First-principles data

Within r2SCAN+rVV10, HgV2O2F8 (P-1) is found to have an effective mass of electrons at an angle of 16° to the crystallographic a axis of 2.7 mₑ and a m$_{e}$* at 19° from b of 4.8 mₑ.
Within r²SCAN, CaZrO3 (P4/mbm) is found to have an in-plane (ab) electron effective mass of 0.77 mₑ and an effective electron mass in the c direction of 0.39 mₑ.